DFT results

1. Sn$_4$Co (#68), (110) slab, d$_{slab}$ = 8.2 Å: DFT (LDA) (remark: doubtful: it includes the strain energy of another functional's geometry) E$_{surf}$ 0.83 J/m2
2. Si$_7$C (#121), (100) slab, d$_{slab}$ = 5.2 Å: Tersoff (force field) E$_{surf}$ 2.64 J/m2
3. Cu$_7$Au$_3$ (#12), (100) slab, d$_{slab}$ = 13.3 Å: DFT-r2SCAN E$_{surf}$ 1.43 J/m2
4. SnInPd$_4$Ca$_2$ (#164), (10$\bar{1}$0) slab, d$_{slab}$ = 11.8 Å: SevenNet-l3i5 (machine-learned potential) E$_{surf}$ 0.94 J/m2
5. Zn$_5$Hf$_4$Sc (#123), (101) slab, d$_{slab}$ = 9.6 Å: DFT-r2SCAN E$_{surf}$ 2.02 J/m2
6. W$_3$Ta$_2$Si$_{10}$ (#12), (001) slab, d$_{slab}$ = 10.2 Å: DFT-r2SCAN E$_{surf}$ 2.20 J/m2
7. Rh$_2$CaGe$_2$ (#129), (100) slab, d$_{slab}$ = 4.2 Å: SOGGA (remark: doubtful: it includes the strain energy of another functional's geometry) E$_{surf}$ 1.38 J/m2
8. B$_5$As$_3$Sb$_2$ (#5), (100) slab, d$_{slab}$ = 15.7 Å: TM (remark: doubtful: it includes the strain energy of another functional's geometry) E$_{surf}$ 1.65 J/m2
9. LaMg$_8$ (#139), (110) slab, d$_{slab}$ = 20.3 Å: optB88-vdW (remark: doubtful: it includes the strain energy of another functional's geometry) E$_{surf}$ 0.69 J/m2
10. HfS$_2$ (#227), (001) slab, d$_{slab}$ = 5.1 Å: DFT (LDA) (remark: doubtful: it includes the strain energy of another functional's geometry) E$_{surf}$ 0.67 J/m2
11. SnCuCa (#129), (100) slab, d$_{slab}$ = 11.1 Å: DFT-PBEsol E$_{surf}$ 0.89 J/m2
12. ZnCdMg$_2$Te$_4$ (#160), (11$\bar{2}$0) slab, d$_{slab}$ = 4.5 Å: DFT-r2SCAN E$_{surf}$ 0.27 J/m2
13. NiCr$_2$B$_2$ (#71), (010) slab, d$_{slab}$ = 10.8 Å: DFT-PBEsol E$_{surf}$ 3.68 J/m2
14. RhKTe$_2$ (#164), (10$\bar{1}$0) slab, d$_{slab}$ = 7.1 Å: HSE03+SOC (remark: doubtful: it includes the strain energy of another functional's geometry) E$_{surf}$ 0.46 J/m2
15. MgZrNi2 (Amm2), (010) surface, 5.0 Å film: DFT (LDA) (remark: doubtful: it includes the strain energy of another functional's geometry) E$_{surf}$ 1.91 J/m2
16. Rh$_2$CeB$_2$C (#139), (100) slab, d$_{slab}$ = 7.6 Å: BEEF-vdW (remark: doubtful: it includes the strain energy of another functional's geometry) E$_{surf}$ 1.98 J/m2
17. Au2Ag7Ga2 (C2/m), (010) surface, 4.0 Å film: PET-MAD-S 1.6 (machine-learned potential) E$_{surf}$ 1.05 J/m2
18. Hf2TaIr (P4/mmm), (110) surface, 6.9 Å film: DFT-HSE06 (remark: doubtful: it includes the strain energy of another functional's geometry) E$_{surf}$ 2.14 J/m2
19. baddeleyite-type TaNO, (100) slab, d$_{slab}$ = 14.7 Å: DFT-PBEsol E$_{surf}$ 1.42 J/m2
20. In$_2$Ni$_2$Ca (#139), (100) slab, d$_{slab}$ = 6.5 Å: vdW-DF (remark: doubtful: it includes the strain energy of another functional's geometry) E$_{surf}$ 0.83 J/m2
21. Rh$_3$V$_2$ (#71), (001) slab, d$_{slab}$ = 13.7 Å: PET-MAD-S 1.6 (machine-learned potential) E$_{surf}$ 2.19 J/m2
22. RuMo$_2$V$_3$ (#65), (010) slab, d$_{slab}$ = 19.2 Å: DFT-r2SCAN E$_{surf}$ 2.92 J/m2
23. NaCl-type TmAs, (110) slab, d$_{slab}$ = 6.1 Å: MACE-MPA-0 (machine-learned potential) E$_{surf}$ 1.47 J/m2
24. AgCrTe2 (R-3m), (10-10) surface, 3.4 Å film: MS1 (remark: doubtful: it includes the strain energy of another functional's geometry) E$_{surf}$ 0.53 J/m2
25. SnNi$_2$Sb (#187), (11$\bar{2}$0) slab, d$_{slab}$ = 9.8 Å: MACE-MPA-0 (machine-learned potential) E$_{surf}$ 1.04 J/m2
26. Au2Pd3Sn2 (C2/m), (100) surface, 9.0 Å film: r2SCAN+SOC (remark: doubtful: it includes the strain energy of another functional's geometry) E$_{surf}$ 1.16 J/m2
27. Al$_2$RhFe (#123), (110) slab, d$_{slab}$ = 4.1 Å: DFT-PBEsol E$_{surf}$ 2.13 J/m2
28. Ni$_4$TiMg$_3$ (#123), (110) slab, d$_{slab}$ = 8.4 Å: DFT-PBEsol E$_{surf}$ 1.48 J/m2
29. Ga$_2$SbS$_4$ (#87), (100) slab, d$_{slab}$ = 14.4 Å: rMS-RPBEl (remark: doubtful: it includes the strain energy of another functional's geometry) E$_{surf}$ 0.04 J/m2
30. NiPt$_2$PdGe$_2$ (#156), (11$\bar{2}$0) slab, d$_{slab}$ = 8.0 Å: DFT-PBEsol E$_{surf}$ 1.64 J/m2
31. In$_2$AgCa$_3$ (#123), (110) slab, d$_{slab}$ = 13.1 Å: DFT-HSE06 (remark: doubtful: it includes the strain energy of another functional's geometry) E$_{surf}$ 0.61 J/m2
32. Cu$_4$Ni$_2$Y (#139), (101) slab, d$_{slab}$ = 7.6 Å: HSE12s+SOC (remark: doubtful: it includes the strain energy of another functional's geometry) E$_{surf}$ 1.54 J/m2